Calculated properties

Q: What does WC give for SrNiH6 (space group R-3m)?
A: The hole mass (harmonic mean over directions) is 0.462 m_e.

Q: What does r2SCAN meta-GGA give for Zr3WN6 (space group Cmc21)?
A: The hole mass (harmonic mean over directions) is 1.646 m_e.

Q: What does r2SCAN+D3(BJ) give for C6H12N2PdS4 (space group P-1, #2) ((100) in-plane biaxial strain of -2%)?
A: The hole mass (harmonic mean over directions) is 2.474 m_e, the energy relative to the unstrained cell is 0.547 meV/atom and the mean in-plane stress, positive in tension is -0.388 GPa.

Task: estimate the r2SCAN meta-GGA result for MgSiO3 post-perovskite (remark: doubtful).
Answer: hole mass (harmonic mean over directions) 1.126 m_e

Q: What does r2SCAN+D3(BJ) give for COS (space group R3m) (at 3 GPa)?
A: The hole mass (harmonic mean over directions) is 2.626 m_e.

Task: estimate the GGA-PBEsol result for CaNa2Se2 (space group P-3m1).
Answer: hole mass (harmonic mean over directions) 1.090 m_e

Task: estimate the DFT-LDA result for Cs4Ca2Cl4IBr3 (space group Amm2, #38) (+0.5% uniaxial strain parallel to [010]) (remark: doubtful).
Answer: hole mass (harmonic mean over directions) 1.681 m_e

Task: estimate the SCAN result for MgLi2SiTe4 (space group I-42m) (remark: doubtful).
Answer: hole mass (harmonic mean over directions) 0.988 m_e

Task: estimate the GGA-PBEsol result for Sr4ZnCdSi4O2S12 (space group P-4, #81) (+3% uniaxial strain parallel to [100]) (remark: doubtful).
Answer: hole mass (harmonic mean over directions) 1.452 m_e

Q: What does SCAN give for In2AlPAs2 (space group P3m1, #156) (at 1.5 GPa)?
A: The hole mass (harmonic mean over directions) is 0.169 m_e.

Task: estimate the r2SCAN meta-GGA result for Ge2Sn3ZnO6 (space group P4mm, #99) (at 0.5 GPa).
Answer: hole mass (harmonic mean over directions) 1.285 m_e

Task: estimate the GLLB-SC result for Rb3KZn2Pb2 (space group Pm, #6) ((001) in-plane biaxial strain of -2.25%).
Answer: hole mass (harmonic mean over directions) 1.625 m_e

Task: estimate the rVV10 result for C18H4Cl4As4S4 (space group P-1, #2) (-1.5% uniaxial strain parallel to [001]) (remark: doubtful).
Answer: hole mass (harmonic mean over directions) 2.436 m_e

Task: estimate the TASK result for CsTlF2 (space group Amm2) (remark: doubtful).
Answer: hole mass (harmonic mean over directions) 1.135 m_e

Q: What does N12 give for Cs3KRb2O6 (space group Imm2, #44) ((001) in-plane biaxial strain of +2.4%)?
A: The hole mass (harmonic mean over directions) is 2.765 m_e.

Task: estimate the DFT-LDA result for CO (space group Pnma, #62) (at 0.5 GPa) (remark: doubtful).
Answer: hole mass (harmonic mean over directions) 4.508 m_e

Task: estimate the vdW-DF-cx result for KHgN3O6 (space group R3, #146) (remark: doubtful).
Answer: hole mass (harmonic mean over directions) 1.601 m_e

Task: estimate the rVV10 result for C5H4P2O3Se2 (space group P-1, #2) (remark: doubtful: the cell isn't fully relaxed).
Answer: hole mass (harmonic mean over directions) 1.808 m_e, shear modulus (Hill average) 4.77 GPa, Young's modulus (Hill average) 12.84 GPa and Poisson's ratio (Hill average) 0.346

Q: What does SCAN give for CsK2TlCl4 (space group P2/m, #10)?
A: The hole mass (harmonic mean over directions) is 1.798 m_e and the median energy of the optical transitions is 9.450 eV.

Task: estimate the DFT-LDA result for H6InGaN2F6 (space group Cm, #8) (remark: doubtful).
Answer: hole mass (harmonic mean over directions) 4.563 m_e

Task: estimate the GGA-PBEsol result for PbTiO3 (space group Amm2).
Answer: hole mass (harmonic mean over directions) 0.456 m_e

Task: estimate the GAM result for Ga2AlAs3 (space group C222).
Answer: hole mass (harmonic mean over directions) 0.094 m_e, shear modulus (Hill average) 40.64 GPa, Young's modulus (Hill average) 97.99 GPa, Poisson's ratio (Hill average) 0.205 and Vickers hardness (empirical estimate) 6.137 GPa

Q: What does MGGAC give for BaAg2C2O6 (space group P-3, #147) (constrained to the PbAg2C2O6 lattice) (remark: doubtful)?
A: The hole mass (harmonic mean over directions) is 2.764 m_e.

Q: What does GGA-PBEsol give for changchengite (IrBiS) (uniaxially strained by -3.6% along [001], zero transverse strain) (remark: doubtful)?
A: The hole mass (harmonic mean over directions) is 0.390 m_e.

Task: estimate the WC result for CsKCa2As2 (space group P4mm, #99).
Answer: hole mass (harmonic mean over directions) 0.780 m_e

Q: What does BLYP+D3 give for Mg2SnZnO4 (space group P2/m, #10) (at 8 GPa)?
A: The hole mass (harmonic mean over directions) is 1.133 m_e.

Task: estimate the GLLB-SC result for In2GaAlN4 (space group Imm2).
Answer: hole mass (harmonic mean over directions) 0.804 m_e

Q: What does r2SCAN+rVV10 give for SbPbF7 (space group P-1, #2) (at 2 GPa)?
A: The hole mass (harmonic mean over directions) is 2.876 m_e.

Task: estimate the r2SCAN+rVV10 result for C5FeO5 (space group C2/c, #15) (remark: doubtful).
Answer: hole mass (harmonic mean over directions) 6.254 m_e

Task: estimate the GGA-PBEsol result for Sr3Sc2O6 (space group I4/mmm) (+2.25% shear strain between [100] and [001]).
Answer: hole mass (harmonic mean over directions) 1.257 m_e, energy relative to the unstrained cell 1.120 meV/atom and shear stress 1.079 GPa

Q: What does WC give for Ba3ZrTi2O9 (space group Cmmm, #65) (at 6 GPa)?
A: The hole mass (harmonic mean over directions) is 1.259 m_e.

Task: estimate the rVV10 result for C6H9N5Pd (space group P-1, #2) (remark: doubtful).
Answer: hole mass (harmonic mean over directions) 4.164 m_e